DFT results

amorphous InGaZnO4 (cooled at 3 K/ps), O atom (bonded to 1 In, 1 Ga and 2 Zn; 3.72 Å from the defect) at an O vacancy (charge 0; the missing O was bonded to 1 In, 1 Ga and 1 Zn; nearest metals In at 1.7 Å, Zn at 2.0 Å, Ga at 2.1 Å, Zn at 2.8 Å and Ga at 3.1 Å); LAK on r2SCAN geometries (remark: such values missed their lab check; a learned potential made the glass; it may ionize in a larger cell); NQCC C_Q for ¹⁷O 1.04 MHz
amorphous In-Ga-Zn oxide (In:Ga:Zn = 2:1:1), O atom (bonded to 4 In; 3.59 Å from the defect) at an O vacancy holding one H (charge +1; as H on metal; the missing O was bonded to 3 In and 1 Zn; nearest metals Zn at 1.9 Å, In at 2.2 Å, In at 2.4 Å, In at 2.6 Å and In at 3.5 Å); LAK on r2SCAN geometries (remark: such values missed their lab check; a learned potential made the glass); NQCC C_Q for ¹⁷O 2.48 MHz
a-InGaZnO (In:Ga:Zn = 5:1:3), O atom (bonded to 2 In and 2 Zn; 3.28 Å from the defect) at an O vacancy (charge 0; the missing O was bonded to 3 In and 1 Zn; nearest metals In at 1.7 Å, In at 1.8 Å, In at 2.7 Å, Zn at 2.7 Å and In at 3.6 Å); LAK on r2SCAN geometries (remark: such values missed their lab check; a learned potential made the glass); NQCC C_Q for ¹⁷O 1.81 MHz
a-InGaZnO (In:Ga:Zn = 4:2:3), O atom (bonded to 1 In and 2 Zn; to 1 In, 1 Ga and 2 Zn without the defect; 3.91 Å from the defect) at interstitial H (charge -1; as H on metal; nearest metals Zn at 1.7 Å, In at 2.0 Å, Zn at 2.4 Å, Ga at 3.2 Å and In at 3.2 Å); LAK on r2SCAN geometries (remark: such values missed their lab check; a learned potential made the glass; usually not the lowest form at this charge); NQCC C_Q for ¹⁷O 4.19 MHz
a-InGaZnO (In:Ga:Zn = 1:3:6), O atom (bonded to 1 In and 3 Zn; 3.87 Å from the defect) at interstitial H (charge +1; as a hydroxyl; nearest metals Zn at 2.2 Å, Zn at 2.4 Å, Zn at 2.4 Å, Ga at 2.6 Å and Zn at 2.8 Å); HSE06 on r2SCAN geometries (remark: such values missed their lab check; a learned potential made the glass; includes a lasting rearrangement of the glass); NQCC C_Q for ¹⁷O 2.86 MHz
a-InGaZnO (In:Ga:Zn = 5:1:6), O atom (bonded to 3 In and 1 Zn; 3.30 Å from the defect) at interstitial H (charge +1; as a hydroxyl; nearest metals Zn at 2.6 Å, In at 2.7 Å, In at 2.7 Å, In at 2.9 Å and Zn at 2.9 Å); HSE06 on r2SCAN geometries (remark: such values missed their lab check; a learned potential made the glass); NQCC C_Q for ¹⁷O -2.43 MHz
a-InGaZnO (In:Ga:Zn = 2:1:3), O atom (bonded to 1 In, 1 Ga and 2 Zn; 2.84 Å from the defect) at an O vacancy holding one H (charge +1; as H on metal; the missing O was bonded to 1 In, 2 Ga and 1 Zn; nearest metals Ga at 1.8 Å, Zn at 2.0 Å, Ga at 2.3 Å, In at 2.6 Å and In at 3.3 Å); LAK on r2SCAN geometries (remark: such values missed their lab check; a learned potential made the glass); NQCC C_Q for ¹⁷O -2.24 MHz
non-crystalline In-Ga oxide of metal composition In:Ga = 1:1, O atom (bonded to 2 In and 1 Ga; 2.92 Å from the defect) at interstitial H (charge -1; as H on metal; nearest metals Ga at 1.7 Å, In at 2.0 Å, In at 2.7 Å, Ga at 3.0 Å and In at 3.6 Å); r2SCAN meta-GGA (remark: such values missed their lab check; a learned potential made the glass; usually not the lowest form at this charge); NQCC C_Q for ¹⁷O 4.96 MHz; ηQ 0.55
a-InGaZnO (In:Ga:Zn = 4:1:1), O atom (bonded to 3 In and 1 Ga at 1.92 to 2.44 Å), defect-free, quenched sample 2; r2SCAN with semicore states (remark: such values missed their lab check; a learned potential made the glass); NQCC C_Q for ¹⁷O -1.98 MHz
a-InGaZnO (In:Ga:Zn = 1:3:2), O atom (bonded to 1 Ga and 2 Zn at 1.87 to 2.04 Å), defect-free, quenched sample 7; HSE06 on r2SCAN geometries (remark: such values missed their lab check; a learned potential made the glass); NQCC C_Q for ¹⁷O 2.03 MHz
a-InGaZnO (In:Ga:Zn = 3:1:1), O atom (bonded to 3 In and 1 Zn; 2.85 Å from the defect) at an O vacancy (charge 0; the missing O was bonded to 3 In and 1 Ga; nearest metals Ga at 1.6 Å, In at 1.8 Å, In at 2.4 Å, In at 2.7 Å and In at 3.4 Å); HSE06 on r2SCAN geometries (remark: such values missed their lab check; a learned potential made the glass); NQCC C_Q for ¹⁷O 2.24 MHz
non-crystalline In-Zn oxide of metal composition In:Zn = 1:2, O atom (bonded to 2 In and 2 Zn; 3.83 Å from the defect) at an O vacancy (charge +2; the missing O was bonded to 2 In and 2 Zn; nearest metals In at 2.2 Å, Zn at 2.3 Å, Zn at 2.4 Å, In at 2.6 Å and Zn at 3.4 Å); r2SCAN meta-GGA (remark: such values missed their lab check; a learned potential made the glass; includes a lasting rearrangement of the glass; the sign means little, as η is near 1); NQCC C_Q for ¹⁷O -4.02 MHz; ηQ 1
non-crystalline In-Zn oxide of metal composition In:Zn = 1:3, O atom (bonded to 2 In and 2 Zn; 3.13 Å from the defect) at interstitial H (charge -1; as H on metal; nearest metals Zn at 1.8 Å, Zn at 1.9 Å, In at 2.1 Å, Zn at 2.9 Å and Zn at 3.0 Å); LAK on r2SCAN geometries (remark: such values missed their lab check; a learned potential made the glass; usually not the lowest form at this charge); NQCC C_Q for ¹⁷O -1.53 MHz
a-InGaZnO (In:Ga:Zn = 2:2:1), O atom (bonded to 1 In, 2 Ga and 1 Zn at 1.94 to 2.36 Å), defect-free, quenched sample 4; LAK on r2SCAN geometries (remark: such values missed their lab check; a learned potential made the glass); NQCC C_Q for ¹⁷O 3.57 MHz
amorphous In-Zn oxide (In:Zn = 5:1), O atom (bonded to 5 In; to 4 In without the defect; 3.05 Å from the defect) at an O vacancy (charge +2; the missing O was bonded to 3 In and 1 Zn; nearest metals Zn at 2.5 Å, In at 2.6 Å, In at 2.7 Å, In at 2.7 Å and In at 3.0 Å); HSE06 on r2SCAN geometries (remark: such values missed their lab check; a learned potential made the glass); NQCC C_Q for ¹⁷O 2.46 MHz
a-InGaZnO (In:Ga:Zn = 2:1:2), O atom (bonded to 3 In; 3.44 Å from the defect) at interstitial H (charge +1; as a hydroxyl; nearest metals In at 2.5 Å, Zn at 2.7 Å, In at 2.8 Å, Ga at 2.9 Å and In at 3.1 Å); LAK on r2SCAN geometries (remark: such values missed their lab check; a learned potential made the glass); NQCC C_Q for ¹⁷O 3.70 MHz
a-InGaZnO (In:Ga:Zn = 1:2:1), O atom (bonded to 1 In and 2 Ga; 2.84 Å from the defect) at an O vacancy holding one H (charge -1; as H on metal; the missing O was bonded to 1 In, 1 Ga and 1 Zn; nearest metals In at 2.0 Å, Zn at 2.1 Å, Ga at 2.6 Å, Ga at 3.2 Å and Zn at 3.5 Å); HSE06 on r2SCAN geometries (remark: such values missed their lab check; a learned potential made the glass; metals trap two of the electrons, and in HSE06 such forms are almost never as stable as charge +1; includes a lasting rearrangement of the glass); NQCC C_Q for ¹⁷O 5.00 MHz